Computed values

- MgPd3Au2 [Cmmm]: r2SCAN meta-GGA mean Bader charge on magnesium atoms 1.60 e, mean Bader charge on palladium atoms -0.38 e, mean Bader charge on gold atoms -0.23 e
- BaAcMnS4 [Cmcm]: r2SCAN meta-GGA mean Bader charge on barium atoms 1.49 e, mean Bader charge on manganese atoms 1.33 e, mean Bader charge on actinium atoms 2.12 e, mean Bader charge on sulfur atoms -1.23 e
- TiPdZn [P-3m1]: r2SCAN meta-GGA mean Bader charge on titanium atoms 1.46 e, mean Bader charge on palladium atoms -1.33 e, mean Bader charge on zinc atoms -0.13 e
- Pd7SnAs2Te2 [I4/mmm]: r2SCAN meta-GGA mean Bader charge on palladium atoms -0.19 e, mean Bader charge on tin atoms 0.82 e, mean Bader charge on arsenic atoms 0.16 e, mean Bader charge on tellurium atoms 0.11 e
- V2Cr2Mn [Cmcm]: r2SCAN meta-GGA mean Bader charge on vanadium atoms 0.51 e, mean Bader charge on chromium atoms -0.22 e, mean Bader charge on manganese atoms -0.58 e
- Ba2O(SO4) [C2/m]: r2SCAN meta-GGA mean Bader charge on barium atoms 1.59 e, mean Bader charge on sulfur atoms 4.05 e, mean Bader charge on oxygen atoms -1.44 e
- Li3Tb2YSe6 [C2/m]: r2SCAN meta-GGA mean Bader charge on lithium atoms 0.91 e, mean Bader charge on terbium atoms 1.88 e, mean Bader charge on yttrium atoms 1.96 e, mean Bader charge on selenium atoms -1.41 e
- CaMgPt2Ge2 [P-3m1]: r2SCAN meta-GGA mean Bader charge on calcium atoms 1.46 e, mean Bader charge on magnesium atoms 1.65 e, mean Bader charge on platinum atoms -1.51 e, mean Bader charge on germanium atoms -0.05 e
- SrTiGeO5 [C2/c]: r2SCAN meta-GGA mean Bader charge on strontium atoms 1.66 e, mean Bader charge on titanium atoms 2.39 e, mean Bader charge on germanium atoms 2.45 e, mean Bader charge on oxygen atoms -1.30 e
- BaMg10Ag2 [Fmmm]: r2SCAN meta-GGA mean Bader charge on barium atoms 1.01 e, mean Bader charge on silver atoms -2.48 e
- CdI2-type magnesium iodide: r2SCAN+rVV10 mean Bader charge on magnesium atoms 1.68 e, mean Bader charge on iodine atoms -0.84 e
- Zr2CuB2 [Cmmm]: r2SCAN meta-GGA mean Bader charge on zirconium atoms 1.57 e, mean Bader charge on copper atoms -0.98 e, mean Bader charge on boron atoms -1.08 e
- Gd3AsS5Cl2 [Cc]: r2SCAN meta-GGA mean Bader charge on gadolinium atoms 2.00 e, mean Bader charge on arsenic atoms 0.82 e, mean Bader charge on sulfur atoms -1.06 e, mean Bader charge on chlorine atoms -0.75 e
- ZrAgAu6 [C2/m]: r2SCAN meta-GGA mean Bader charge on zirconium atoms 1.89 e, mean Bader charge on silver atoms 0.27 e, mean Bader charge on gold atoms -0.36 e
- CsLiAc2S4 [Cmcm]: r2SCAN+rVV10 mean Bader charge on cesium atoms 0.80 e, mean Bader charge on lithium atoms 0.88 e, mean Bader charge on actinium atoms 2.06 e, mean Bader charge on sulfur atoms -1.45 e
- Pd9AgAl2 [P4/mmm]: r2SCAN meta-GGA mean Bader charge on palladium atoms -0.42 e, mean Bader charge on silver atoms 0.16 e, mean Bader charge on aluminum atoms 1.79 e
- SrY2Pt9 [R-3m]: r2SCAN meta-GGA mean Bader charge on strontium atoms 1.43 e, mean Bader charge on yttrium atoms 1.84 e, mean Bader charge on platinum atoms -0.57 e
- LaAsO [P2_1/m]: r2SCAN meta-GGA mean Bader charge on lanthanum atoms 2.00 e, mean Bader charge on arsenic atoms -0.64 e, mean Bader charge on oxygen atoms -1.36 e
- Cs3HI2 [P-3m1]: r2SCAN+rVV10 mean Bader charge on cesium atoms 0.80 e, mean Bader charge on hydrogen atoms -0.78 e, mean Bader charge on iodine atoms -0.81 e
- Pd2PtAg9 [P4/mmm]: r2SCAN meta-GGA mean Bader charge on palladium atoms -0.22 e, mean Bader charge on platinum atoms -0.47 e, mean Bader charge on silver atoms 0.10 e
- Zr2Co3Cu [P6_3/mmc]: r2SCAN meta-GGA mean Bader charge on zirconium atoms 1.37 e, mean Bader charge on cobalt atoms -0.66 e, mean Bader charge on copper atoms -0.75 e
- Cu6TiNbTe8 [P-4m2]: r2SCAN+rVV10 mean Bader charge on copper atoms 0.13 e, mean Bader charge on titanium atoms 1.46 e, mean Bader charge on niobium atoms 1.28 e, mean Bader charge on tellurium atoms -0.44 e
- Ba12PtAg6 [R-3]: r2SCAN meta-GGA mean Bader charge on barium atoms 0.99 e, mean Bader charge on platinum atoms -1.96 e, mean Bader charge on silver atoms -1.66 e
- K2PbUTe4 [P2/m]: r2SCAN+rVV10 mean Bader charge on potassium atoms 0.79 e, mean Bader charge on lead atoms 0.79 e, mean Bader charge on uranium atoms 1.80 e, mean Bader charge on tellurium atoms -1.05 e
- Y3Rh2PtIn3 [P-62m]: r2SCAN meta-GGA mean Bader charge on yttrium atoms 1.68 e, mean Bader charge on rhodium atoms -1.67 e, mean Bader charge on platinum atoms -1.65 e, mean Bader charge on indium atoms -0.02 e
- SrLa2MgIr [P4/mmm]: r2SCAN meta-GGA mean Bader charge on strontium atoms 0.88 e, mean Bader charge on lanthanum atoms 0.71 e, mean Bader charge on magnesium atoms 0.99 e, mean Bader charge on iridium atoms -3.23 e
- Ba2SnAsP [P21/m]: r2SCAN+rVV10 mean Bader charge on barium atoms 1.29 e, mean Bader charge on tin atoms 0.19 e, mean Bader charge on arsenic atoms -1.47 e, mean Bader charge on phosphorus atoms -1.30 e
- C16H14N4NiO6S4 [P-1]: r2SCAN+rVV10 mean Bader charge on nickel atoms 0.58 e, mean Bader charge on carbon atoms 0.53 e, mean Bader charge on oxygen atoms -1.21 e, mean Bader charge on nitrogen atoms -1.35 e, mean Bader charge on hydrogen atoms 0.30 e, mean Bader charge on sulfur atoms -0.15 e
- RaSr2In6O12 [P-6]: r2SCAN meta-GGA mean Bader charge on radium atoms 1.59 e, mean Bader charge on strontium atoms 1.58 e, mean Bader charge on indium atoms 1.90 e, mean Bader charge on oxygen atoms -1.35 e
- Ba3Ni4Ga4 [I-43m]: r2SCAN meta-GGA mean Bader charge on barium atoms 1.10 e, mean Bader charge on nickel atoms -0.48 e, mean Bader charge on gallium atoms -0.35 e
- Zr4Co4Si7 [I4/mmm]: r2SCAN meta-GGA mean Bader charge on zirconium atoms 1.41 e, mean Bader charge on cobalt atoms -0.64 e, mean Bader charge on silicon atoms -0.44 e
- DyNi2B2 [C2/c]: r2SCAN meta-GGA mean Bader charge on dysprosium atoms 1.66 e, mean Bader charge on nickel atoms -0.31 e, mean Bader charge on boron atoms -0.53 e